Simulation summary

crystal & system & functional & remark & substitution energy [eV] \\
\hline
Al2PbGeI2 & Si-for-Ge substitution in a sheet, 1 in 4 & DFT-LDA & doubtful: it includes the strain energy of another functional's geometry & 0.3 \\